r2SCAN+rVV10 predicts that Co_i (intralayer) in free-standing monolayer 2H-MoSe₂ (remark: the same atoms are lower as another defect; not checked against measurements) has a binding energy of the free neutral atom to the sheet (positive if bound) of 1.73 eV.
rev-vdW-DF2 gives an adatom of Mo on free-standing monolayer 2H-MoS2 (remark: the same atoms are lower as another defect; not checked against measurements) a binding energy of the free neutral atom to the sheet (positive if bound) of 1.73 eV.